Simulation summary

r2SCAN+rVV10 gives TiCsPS5 (P-1) a closest P–S contact distance of 1.98 Å, a closest Ti–S contact distance of 2.30 Å and a closest Cs–S contact distance of 3.50 Å.
DFT (r2SCAN) predicts that ordered NiSe0.5S0.5 (Cmm2) has a closest Ni–S contact distance of 2.17 Å and a closest Ni–Se contact distance of 2.33 Å.